First-principles data

the reaction Zr(MeCp)2* → Zr(cyclo[C(CH3)CHCCHCH])(MeCp)* + H* on Al-terminated D023-ZrAl3(110)
functional: rev-vdW-DF2
remark: this method missed its lab check; the barrier may be too low, as DFT didn't follow the whole path
intrinsic activation energy of the surface step, from the adsorbed reactant: 0.71 eV

gas-phase dissociative ionization e⁻ + Si(OMe)3(acac) → Si(OMe)3 + acac⁺ (rearranged) + 2 e⁻, acac: acetylacetonato
functional: PBE0-D3(BJ)//ωB97X-D3(BJ)
remark: not checked against measurements
minimum energy thermochemically required for the reaction at 0 K: 12.58 eV

WF$_2$(OH)$_4$²⁻ ion in water solution, octahedral triplet, two unpaired electrons
functional: ωB97M-V/SMD//B3LYP-D4 with no outer waters
lowest W–F Wiberg bond index: 0.42
WBI_max(W–F): 0.47
lowest W–hydroxide bond order (Wiberg): 0.54
WBI_max(W–OH): 0.70

Ru(0001), with a quarter layer of O in hcp hollows (2×2), band of the antisymmetric Ru-C stretch of CH bonded to two C and Ru (mixed with the skeletal bend at CH bonded to two C and Ru; 2 modes per cell) at the reacting site after the step RuCp2 → Ru(C5H5)* + C5H5*, 1.0 nm² cell
functional: r2SCAN+rVV10
remark: not checked against measurements; the product may have lower forms
out-of-plane IR intensity per cell: 0.2 km/mol

amorphous In-Ga-Zn oxide (In:Ga:Zn = 2:1:3), O atom (bonded to 3 In and 1 Ga at 1.94 to 2.52 Å), defect-free, quenched sample 5
functional: HSE06 on r2SCAN geometries
remark: such values missed their lab check; a learned potential made the glass
C_Q (e²qQ/h) of ¹⁷O: 3.40 MHz

3C-SiC (space group #216), iron substituting for silicon, spin magnetic moments of 4 and 5 μB in charge states 0 and -1, respectively
functional: HSE06
remark: from an extrapolated curve; such barriers missed their lab check, and real ones can be far lower
classical hole capture barrier at charge -1 from the configuration coordinate diagram: 0.48 eV

HfB2 (space group P6/mmm), dissolved Si, rich limits set by the pure elements or spontaneous vacancies, ignoring other compounds
functional: optB86b-vdW on r2SCAN geometries
remark: the same calculation in r2SCAN missed its lab check; may not be converged with the cell's size; this route is in doubt
activation energy for Hf-vacancy-mediated diffusion at equilibrium under Hf-rich conditions, referenced to the most stable site: 13.46 eV
activation energy for Hf-vacancy-mediated diffusion at equilibrium under B-rich conditions, referenced to the most stable site: 5.65 eV

interstitial O near the SiO$_2$/Si(110) interface, 5.7 Å into the amorphous SiO2 from interface 2, bonded to 1 H + 1 O at charge 0, bonded to 1 H + 1 Si at charge -2, Fermi level at the VBM of Si, against O2 molecules
functional: r2SCAN
remark: one site in one model; the defect moves or rebonds away from this site; not checked against measurements
defect formation energy in charge state 0: 1.24 eV
defect formation energy in charge state -1: 1.89 eV

an α-In2Se3-type monolayer of AlInSeTe2 (Te-Al-Se-In-Te from the bottom), relaxed from a polar start, fourfold metal below and sixfold above
functional: PBEsol with spin-orbit coupling
remark: not checked against measurements
calculated E$_{gap}$: 0.4 eV

AlN(10$\bar{1}$0) passivated with one NH$_2$ group on every outermost Al and one H atom on every outermost N, band of the symmetric N-H stretch of weakly hydrogen-bonded NH2 bonded to Al (2 modes per cell) at the reacting site before the step N-H* + SiMe3(NMe2) → N-SiMe3* + HNMe2, 0.9 nm² per periodic cell
functional: r2SCAN+rVV10
remark: not checked against measurements
out-of-plane IR intensity per cell: 0.3 km/mol

reaction Ir(C2H4)2(acac)* → Ir(CH3C(O)CC(CH3)O)(C2H4)2* + H* on Ir(211) precovered with 2.2 B per nm², 1.82 nm² cell, acac: acetylacetonate
functional: rev-vdW-DF2
TS C···H distance (bond cleavage): 1.51 Å
ν‡ (magnitude of the imaginary frequency, fixed slab): 892 cm^-1
net QTAIM charge on the adsorbate in the transition state: -0.62 e
ΔZPE‡ (forward): -0.23 eV

α-cristobalite SiO$_2$ (101) with a trimethylsiloxy grafting density of 2.4 nm⁻² and a surface OH density of 2.4 nm⁻², C atom (in a molecule with no bond to the surface; bonded to 3 H and N; C-N 1.46 Å) of intact adsorbed Sn(NMe2)4, coverage 0.61 × 10¹⁴ cm⁻²
functional: r2SCAN ΔSCF on r2SCAN+rVV10 geometries
remark: its lab check passed, but had no case like this; one of several forms of this termination; at best metastable, as a reacted form is lower
binding energy E$_b$ of the carbon 1s level with respect to the vacuum level of the surface without adsorbates (calibrated to one measured line): 289.75 eV